{"formula": "Co-Pt compound Co₇Pt₆", "sg": "R3̄m", "xc": "r2SCAN+Gutzwiller", "mass enhancement in the Gutzwiller approximation": 1.23, "RMS local magnetic moment along one axis on the most magnetic site (Gutzwiller approximation) [μ_B]": 1.47}